Calculated properties

Crystal  Space group  Method  DMC correction to the cohesive energy [eV atom⁻¹]
BaSe2S  P21  diffusion Monte Carlo on cohesion (with LDA's fixed nodes, against r²SCAN+rVV10)  -0.22
scheelite-type KIO4  -  diffusion Monte Carlo on cohesion (with LDA's fixed nodes, against r²SCAN)  -0.08
Cs2Al2O(PO4)2  P-1  diffusion Monte Carlo on cohesion (with LDA's fixed nodes, against r²SCAN)  0.00
Na4Sr2SiP4  Cc  diffusion Monte Carlo on cohesion (with LDA's fixed nodes, against r²SCAN)  -0.06
Sr2ScF7  P21/c  diffusion Monte Carlo on cohesion (with LDA's fixed nodes, against r²SCAN)  -0.07
Mg2PN3  Cmc21  diffusion Monte Carlo on cohesion (with LDA's fixed nodes, against r²SCAN+rVV10)  -0.17
MgB2C2  Cmce  diffusion Monte Carlo on cohesion (with LDA's fixed nodes, against r²SCAN)  -0.10
KNaSO4  P3m1  diffusion Monte Carlo on cohesion (with LDA's fixed nodes, against r²SCAN)  -0.06